Computed values

hexagonal La2O3 (P-3m1), Al on La's site next to interstitial H, charge 0, spin 1/2, about C1 symmetry, nucleus: Al with 4 O at 1.79 to 1.80 Å, part of the defect, 4.08 Å from the atom with the most spin / DD-PBE0 on HSE06 geometries (remark: this charge is never the stable one; the cell is far too small for this state) / quadrupole coupling constant CQ(²⁷Al): 7.08 MHz / spin density integrated over the atom's Voronoi cell: 0.003 electrons
SiH3CH3* → SiH2CH3* + H* over Si-terminated Mo3Si(110) in the presence of 3.7 N(CH3)2 per nm², surface cell area 1.35 nm² / RPBE//rev-vdW-DF2 (remark: not checked against measurements; the layer rearranges into a higher form than its reference, and a lower one may exist; the search may have missed a lower arrangement of the layer) / energy of reaction with all species adsorbed separately: 0.02 eV
amorphous mixed oxide of indium, gallium and zinc in the atomic proportions 2:1:2, O atom (bonded to 2 Ga and 2 Zn; 3.24 Å from the defect) at an O vacancy holding two H (charge +2; as one H on metal and a hydroxyl; the missing O was bonded to 3 In and 1 Zn; nearest metals Zn at 1.9 Å, In at 2.1 Å, In at 2.2 Å, Ga at 3.7 Å and In at 3.8 Å) / r²SCAN (remark: not checked against measurements; a learned potential made the glass; without the cell's charged background, about 0.2 eV higher per unit of positive charge; with the core hole its sign may differ) / O 1s binding energy shift without final-state effects, relative to the O average in the defect-free film: -0.10 eV / O 1s binding energy shift without final-state effects, relative to the same atom in the absence of the defect: 0.30 eV
tetragonal STO (I4/mcm), palladium incorporated on the titanium sublattice (Pd_Ti), net spin moment: 1 μB for charge -1, 2 μB for charge -2 / HSE (remark: the carrier changes its orbital on the way; depends on the cell's size; may include a distortion of the host itself; such barriers missed their lab check, and real ones can be far lower) / classical electron capture barrier at charge -1 from the configuration coordinate diagram: 0.00 eV / non-radiative electron-capture barrier by Marcus theory, starting from charge state -1: 0.00 eV / Marcus activation energy for hole capture by the defect in charge state -2: 0.23 eV